Computed values

RbAg2F5 (Cmmm) by r²SCAN → calculated lowest direct bandgap 0.82 eV
At4RaSr (Pm) by r2SCAN+rVV10 → calculated lowest direct bandgap 3.16 eV
alpha-GaGeTe by r2SCANh → calculated lowest direct bandgap 1.03 eV, bandgap calculated with spin–orbit coupling (SOC) 0.95 eV, ρ 5.24 g/cm^3, energy above the lowest-energy combination of other phases -2 meV atom⁻¹; vs measured: density = 5.3 g/cm³ (rhombohedral, directly measured, below X-ray density)
CsCl-type CsH (Pm-3m) by HSE06 → calculated lowest direct bandgap 3.66 eV; vs measured: CsH (Fm-3m): band gap = 4.4 eV (at zero pressure)
Cl4Cu3Li (C2) by HSE06 → calculated lowest direct bandgap 3.42 eV
MoO5V (P4/nmm) by r2SCAN+U → calculated lowest direct bandgap 1.76 eV; vs measured: MoO5V (P4/n): optical gap = 0.9 eV (direct allowed extrapolation, lower of two edges, photoacoustic spectroscopy)
F6GaRb2Tl (Fm-3m) by HSE06 → calculated lowest direct bandgap 6.15 eV
ClGaO (Cmcm) by HSE06 → calculated lowest direct bandgap 5.41 eV
I3SiTl (R3c) by HSE06 → calculated lowest direct bandgap 1.40 eV
GaN5O14 (C2) by r2SCAN+rVV10 → calculated lowest direct bandgap 2.20 eV
Cl8S3Se3Ti5 (P3) by HSE06 → calculated lowest direct bandgap 0.80 eV
CsHg2LiS3 (Pmm2) by HSE06 → calculated lowest direct bandgap 1.88 eV
Na2O2 (P6_3/mmc) by HSE06 → calculated lowest direct bandgap 3.89 eV
RbKIn2Se4 (P4/mcc) by HSE06 → calculated lowest direct bandgap 2.72 eV
F4Fe (P4_2/mnm) by r2SCAN+U → calculated lowest direct bandgap 1.31 eV
Fe2KNaO4 (Pc) by GGA-PBE → calculated lowest direct bandgap 1.58 eV